Formula	System	Theory	Remark	Mean out-of-plane polar cation-anion offset in the bulk [Å]
MFM capacitor at V = 0 (film: Pca21 Hf₀.₅Zr₀.₅O₂ (001), both electrodes: IrO₂ (100) with O termination)	8 cation planes thick, ordered alloy, rutile IrO2 strained to fit the film, abrupt single-domain model, polarization counted from cubic fluorite, with 1/2 O added for each outermost cation at its top interface, polarized toward the top interface	r2SCAN+rVV10	not checked against measurements	0.29